Simulation summary

N12 gives a Zr4BTe4(010) slab in C2/m, #12 (3.7 Å slab) a work function of 3.76 eV.
TM predicts that a NbCoSi(001) slab in P4/nmm, #129 (6.2 Å slab) has a work function of 3.51 eV.
DFT (r2SCAN) predicts that a TiVC(100) slab in I-4m2, #119 (8.2 Å slab) has a work function of 3.73 eV.
hybrid DFT (HSE06) predicts that the (101) surface of CaV2Ga4 in I4/mmm (8.1 Å film) has a work function of 4.60 eV.
DFT (PBEsol) gives the (11-20) surface of Ti2VC in P63/mmc (7.3 Å film) a work function of 3.39 eV.
WC gives a Ti6O(010) slab in Cmmm, #65 (12.2 Å slab) a work function of 2.88 eV.
DFT (r2SCAN) gives a NiAs-type NiPo(10-10) slab (7.2 Å slab) a work function of 4.24 eV.
hybrid DFT (HSE06) gives a La4Ag2O(100) slab in I4/mmm, #139 (12.4 Å slab) a work function of 2.52 eV.
DFT (r2SCAN) gives a Pt5Au(110) slab in P4/mmm, #123 (9.9 Å slab) a work function of 5.68 eV.
DFT (r2SCAN) gives a Mn2Ge(10-10) slab in P-62m, #189 (22.3 Å slab) a work function of 4.16 eV.
AM05 predicts that a WNi3Zn2(110) slab in P4/mmm, #123 (11.3 Å slab) has a work function of 4.22 eV.
DFT (PBEsol) predicts that the (101) surface of IrIn2 in I4/mcm (4.3 Å film) has a work function of 4.16 eV.
BEEF-vdW predicts that the (110) surface of Ba8Mg in I4/mmm (10.1 Å film) has a work function of 2.64 eV.
DFT (r2SCAN) gives the (010) surface of Ba2GeBi2 in C2/m (4.6 Å film) a work function of 3.01 eV.
DFT (PBEsol) predicts that the (100) surface of Ca2IrPdZn in Imm2 (6.2 Å film) has a work function of 3.60 eV.
DFT (PBEsol) gives the (100) surface of ScCoBN in P4/nmm (4.9 Å film) a work function of 4.12 eV.
DFT (PBEsol) gives the (111) surface of AuCu3-type YSn3 in Pm-3m (10.7 Å film) a work function of 3.92 eV.
HSE12 predicts that an Y3Au2Zn3(110) slab in Cmcm, #63 (8.1 Å slab) has a work function of 3.51 eV.
hybrid DFT (HSE06) predicts that a MnGaB(100) slab in Cmmm, #65 (8.4 Å slab) has a work function of 4.33 eV.
BEEF-vdW gives a (11-20) film of BaAg2Al (about 11 Å thick (on the ordered crystal's own axes), with Au for the outermost Ag) a work function of 3.48 eV.
DFT (PBEsol) gives a V3B2(100) slab in P4/mbm, #127 (11.4 Å slab) a work function of 4.19 eV.
optB88-vdW predicts that an isolated sheet of WMoTe4 in Pmn21, #31 (2-layer) has a work function of 4.66 eV.
HISS gives a (10-10) film of Mo2GaC (about 8 Å thick, with Sn for the outermost Ga) a work function of 4.36 eV.
r2SCAN+SOC predicts that a V3PtN(100) slab in C2/m, #12 (4.4 Å slab) has a work function of 4.79 eV.
hybrid DFT (HSE06) predicts that the (010) surface of HfTa2C2 in Immm (4.3 Å film) has a work function of 3.68 eV.
hybrid DFT (HSE06) predicts that an YScAgCu(110) slab in F-43m, #216 (4.8 Å slab) has a work function of 3.31 eV.
DFT (r2SCAN) predicts that a TiWNi2Si2(010) slab in P21/m, #11 (3.6 Å slab) has a work function of 4.58 eV.
rev-vdW-DF2 gives the (100) surface of IrRh3 in I4/mmm (5.7 Å film) a work function of 5.39 eV.
hybrid DFT (HSE06) predicts that a ZrTi3N2(010) slab in Amm2, #38 (6.9 Å slab) has a work function of 3.59 eV.
r2SCAN+SOC predicts that the (010) surface of SrAu2Sn2 in P21/m (9.2 Å film) (remark: doubtful: the cells may differ in a second way, such as a distortion that only some of them made, so their differences needn't come from the stated change) has a work function of 3.94 eV.
DFT (r2SCAN) predicts that an Ir7Rh3(010) slab in C2/m, #12 (3.8 Å slab) has a work function of 5.58 eV.
DFT (PBEsol) gives a (100)-oriented film of HfPd2Cu (~8 Å thick ({110} of the parent tetragonal lattice)) a work function of 4.36 eV.